{"formula": "Zr2SiAsSe2", "sg": "P-4m2", "xc": "r2SCAN+rVV10", "density [g cm⁻³]": 6.46, "energy relative to competing phases [meV/atom]": 40, "atomization energy per atom [eV/atom]": 5.42, "electronic DOS g(E_F) [per eV per atom]": 0.33}
{"formula": "SnS", "sg": "P21/m", "xc": "vdW-DF-cx", "density [g cm⁻³]": 5.35, "experimental value": "SnS (orthorhombic, Pnma): density = 5.22 g/cm³ (298 K)"}
{"formula": "Rh2Al2Si", "sg": "P-3m1", "xc": "r2SCAN", "density [g cm⁻³]": 6.47, "atomization energy per atom [eV/atom]": 5.39, "electronic DOS g(E_F) [per eV per atom]": 0.353}
{"formula": "Mg9Se8Br2", "sg": "R-3m", "xc": "r2SCAN+rVV10", "density [g cm⁻³]": 4.15, "energy relative to competing phases [meV/atom]": 1, "atomization energy per atom [eV/atom]": 3.66}
{"formula": "BiAl(BO3)2", "sg": "C2", "xc": "r2SCAN", "density [g cm⁻³]": 4.36, "energy relative to competing phases [meV/atom]": 26, "atomization energy per atom [eV/atom]": 5.99}
{"formula": "Li2AgP", "sg": "P63/mmc", "xc": "HSE06", "density [g cm⁻³]": 4.07, "energy relative to competing phases [meV/atom]": -11}
{"formula": "Tl3SrCl5", "sg": "Cm", "xc": "r2SCAN+rVV10", "density [g cm⁻³]": 5.32, "atomization energy per atom [eV/atom]": 3.46}
{"formula": "K2TlSbS3", "sg": "Cm", "xc": "r2SCAN+rVV10", "density [g cm⁻³]": 4.14, "energy relative to competing phases [meV/atom]": 37, "atomization energy per atom [eV/atom]": 3.21}
{"formula": "lithium beryllium silicate", "sg": "Pc", "xc": "r2SCAN", "density [g cm⁻³]": 2.72, "energy relative to competing phases [meV/atom]": -36, "atomization energy per atom [eV/atom]": 5.70, "experimental value": "density = 2.69 g/cm³ (liberite, from X-ray cell)"}
{"formula": "KBeSb", "sg": "P-6m2", "xc": "r2SCAN", "density [g cm⁻³]": 3.39, "atomization energy per atom [eV/atom]": 2.76}
{"formula": "Sr7ClF13", "sg": "P-6", "xc": "r2SCAN", "density [g cm⁻³]": 4.53, "energy relative to competing phases [meV/atom]": 42, "atomization energy per atom [eV/atom]": 5.31}
{"formula": "Tl2CaSnTe4", "sg": "I-42m", "xc": "r2SCAN+rVV10", "density [g cm⁻³]": 6.66, "atomization energy per atom [eV/atom]": 3.22}